DFT results

- gaseous YCl2Br, name: bromodichloroyttrium: ωB97M-V without VV10//ωB97X-D3(BJ) molecular dipole moment 0.06 D
- pair of neutral K and Ta atoms in vacuum, most stable electronic state found, plus sign indicates excess positive charge on the Ta side: scalar-relativistic r2SCAN net electric dipole at a pair distance of 1.3 Å -0.17 D, net electric dipole at a pair distance of 1.4 Å -0.61 D, net electric dipole at a pair distance of 1.5 Å -1.14 D, net electric dipole at a pair distance of 1.6 Å -1.71 D, net electric dipole at a pair distance of 1.8 Å -3.06 D, net electric dipole at a pair distance of 2 Å -4.79 D
- gaseous GaHF2: PBE0-D3(BJ) dipole moment μ 2.66 D, HOMO eigenvalue -10.45 eV, computed ΔE_HOMO-LUMO 9.02 eV, zero-point correction 28.6 kJ/mol, absolute entropy at 298 K (standard state) 278 J/(mol K), harmonic wavenumber of the most intense infrared absorption 567 1/cm
- gaseous Hf(OSi(NH2)3)I3: ωB97X-D3(BJ) molecular dipole moment 6.74 D
- gaseous CoBr(CO), name: bromo(carbonyl)cobalt: ωB97M-V without VV10//ωB97X-D3(BJ) molecular dipole moment 4.10 D
- pair of neutral Na and Co atoms in vacuum, most stable electronic state found, plus sign indicates excess positive charge on the Co side: scalar-relativistic r2SCAN net electric dipole at a pair distance of 0.15 Å -1.61 D, net electric dipole at a pair distance of 0.2 Å -1.11 D, net electric dipole at a pair distance of 0.25 Å -0.78 D, net electric dipole at a pair distance of 0.3 Å 1.13 D, net electric dipole at a pair distance of 0.35 Å 2.78 D, net electric dipole at a pair distance of 0.4 Å 2.00 D
- gaseous Al(C17H32N3)(Me)2 (C17H32N3 has SMILES CCN(CC)C(=NC1CCCCC1)[N-]C1CCCCC1), from the crystal with space group C2/c, 2 formula units per primitive cell: rev-vdW-DF2 molecular dipole moment 4.93 D, lowest ω_harm 22 1/cm, Al-N bond length (avg.) 1.952 Å, Al-C bond length (avg.) 1.976 Å
- gaseous TaBr: PBE0-D3(BJ) (remark: spin-orbit coupling is treated only roughly; a ground state's spin is unsure) dipole moment μ 2.13 D, HOMO eigenvalue -5.53 eV, computed ΔE_HOMO-LUMO 2.90 eV, zero-point correction 1.6 kJ/mol, absolute entropy at 298 K (standard state) 268 J/(mol K), harmonic wavenumber of the most intense infrared absorption 264 1/cm
- gaseous CuCp, name: (cyclopentadienyl)copper: ωB97M-V without VV10//ωB97X-D3(BJ) molecular dipole moment 2.46 D
- an isolated pair of neutral V and La atoms, lowest electronic state found, positive if the La end is positive: scalar-relativistic r2SCAN net electric dipole at a pair distance of 0.3 Å 1.36 D, net electric dipole at a pair distance of 0.35 Å 1.74 D, net electric dipole at a pair distance of 0.4 Å -1.87 D, net electric dipole at a pair distance of 0.45 Å 0.83 D, net electric dipole at a pair distance of 0.5 Å 0.21 D, net electric dipole at a pair distance of 0.6 Å -0.08 D
- gaseous InCl2(OH): PBE0-D3(BJ) dipole moment μ 1.34 D, HOMO eigenvalue -9.27 eV, computed ΔE_HOMO-LUMO 6.64 eV, zero-point correction 40.3 kJ/mol, absolute entropy at 298 K (standard state) 349 J/(mol K), harmonic wavenumber of the most intense infrared absorption 313 1/cm
- gaseous toluene: ωB97M-V without VV10//ωB97X-D3(BJ) molecular dipole moment 0.39 D, electronic contribution to the mean static polarizability 12.4 Å^3
- gaseous TaCl4(StBu): PBE0-D3(BJ) dipole moment μ 3.65 D, HOMO eigenvalue -7.98 eV, computed ΔE_HOMO-LUMO 4.47 eV, zero-point correction 338.8 kJ/mol, absolute entropy at 298 K (standard state) 524 J/(mol K), harmonic wavenumber of the most intense infrared absorption 363 1/cm
- gaseous InMe2(NHMe), name: dimethyl(methylamido)indium: ωB97M-V without VV10//ωB97X-D3(BJ) molecular dipole moment 0.54 D
- gaseous Os(acac)3, from the crystal with space group P21/c, 4 formula units per primitive cell, hypothetical packing copied from the Ru analogue, an ordered model of a disordered crystal: rev-vdW-DF2 molecular dipole moment 0.79 D, Os-O bond length (avg.) 2.010 Å
- pair of neutral Ni and Y atoms in vacuum, most stable electronic state found, plus sign indicates excess positive charge on the Y side: scalar-relativistic r2SCAN net electric dipole at a pair distance of 0.6 Å 0.56 D, net electric dipole at a pair distance of 0.7 Å 2.77 D, net electric dipole at a pair distance of 0.8 Å 3.56 D, net electric dipole at a pair distance of 0.9 Å 4.16 D, net electric dipole at a pair distance of 1 Å 4.42 D, net electric dipole at a pair distance of 1.1 Å 4.39 D
- gaseous CO2: ωB97X-D3(BJ) molecular dipole moment 0.00 D
- gaseous HfH(CH3O)2Cp: ωB97X-D3(BJ) molecular dipole moment 2.60 D
- gaseous InEt2, name: diethylindium: ωB97M-V without VV10//ωB97X-D3(BJ) molecular dipole moment 0.31 D
- gaseous Bi(NH2)3: PBE0-D3(BJ) dipole moment μ 2.82 D, HOMO eigenvalue -6.39 eV, computed ΔE_HOMO-LUMO 5.81 eV, zero-point correction 198.4 kJ/mol, absolute entropy at 298 K (standard state) 359 J/(mol K), harmonic wavenumber of the most intense infrared absorption 512 1/cm
- gaseous SbMe2(OSiMe3): PBE0-D3(BJ) dipole moment μ 1.08 D, HOMO eigenvalue -6.61 eV, computed ΔE_HOMO-LUMO 6.06 eV, zero-point correction 491.5 kJ/mol, absolute entropy at 298 K (standard state) 513 J/(mol K), harmonic wavenumber of the most intense infrared absorption 953 1/cm
- pair of neutral He and Co atoms in vacuum, most stable electronic state found, plus sign indicates excess positive charge on the Co side: scalar-relativistic r2SCAN net electric dipole at a pair distance of 0.6 Å 2.12 D, net electric dipole at a pair distance of 0.7 Å 1.99 D, net electric dipole at a pair distance of 0.8 Å 1.72 D, net electric dipole at a pair distance of 0.9 Å 1.36 D, net electric dipole at a pair distance of 1 Å 0.87 D, net electric dipole at a pair distance of 1.1 Å 0.16 D
- gaseous triplet Cu(SiH2Cl)Cl2: ωB97X-D3(BJ) (remark: a species has a lower, rearranged form; a species is a high-lying triplet, not what would really form) molecular dipole moment 3.13 D
- pair of neutral Mg and Ge atoms in vacuum, most stable electronic state found, plus sign indicates excess positive charge on the Ge side: scalar-relativistic r2SCAN net electric dipole at a pair distance of 1.1 Å -1.25 D, net electric dipole at a pair distance of 1.2 Å -1.47 D, net electric dipole at a pair distance of 1.3 Å -1.72 D, net electric dipole at a pair distance of 1.4 Å -2.03 D, net electric dipole at a pair distance of 1.5 Å -1.03 D, net electric dipole at a pair distance of 1.6 Å -1.42 D